First-principles data

## SSeSn3Te in P3m1
DFT-LDA results
remark: without LO-TO splitting
ω_max(Γ): 201 cm-1